First-principles data

## magnesium ditelluride [Pnnm, orthorhombic]
r²SCAN+rVV10 shifted to the HSE06 gap results
refractive index at 589 nm (along a): 4.09
refractive index at 589 nm (along b): 3.48
refractive index at 589 nm (along c): 2.78

## BaCoIO6 [P312, trigonal]
r²SCAN shifted to the HSE06 gap results
refractive index at 589 nm (across c): 1.99
refractive index at 589 nm (along c): 1.86

## Ag2Cd3O14P4 [P-1, triclinic]
r²SCAN shifted to the HSE06 gap results
refractive index at 589 nm (at 57° from b): 1.76
refractive index at 589 nm (at 42° from a): 1.77
refractive index at 589 nm (at 24° from c): 1.78

## BaCu2V2O8 [P-1]
r²SCAN shifted to the HSE06 gap results
refractive index at 589 nm (at 62° from a): 2.06
refractive index at 589 nm (at 24° from c): 2.10
refractive index at 589 nm (at 27° from b): 2.17

## F8SnSr2 [C2/m, monoclinic]
r²SCAN shifted to the HSE06 gap results
refractive index at 589 nm (along b): 1.44
refractive index at 589 nm (at 8° from c): 1.45
refractive index at 589 nm (nearly perpendicular to the bc plane): 1.46

## ScInTe3 [Cmc21]
r²SCAN+rVV10 shifted to the HSE06 gap results
refractive index at 589 nm (along a): 3.96
refractive index at 589 nm (along b): 3.44
refractive index at 589 nm (along c): 4.18

## MnSe4TiV [Cm, monoclinic]
r²SCAN shifted to the HSE06 gap results
refractive index at 589 nm (at 3° from b): 2.96
refractive index at 589 nm (perpendicular to the ab plane): 3.36
refractive index at 589 nm (at 3° from a): 3.49

## cesium diuranate [C2/m, monoclinic]
r²SCAN shifted to the HSE06 gap+SOC results
refractive index at 589 nm (along b): 1.87
refractive index at 589 nm (perpendicular to the ab plane): 1.95
refractive index at 589 nm (along a): 1.97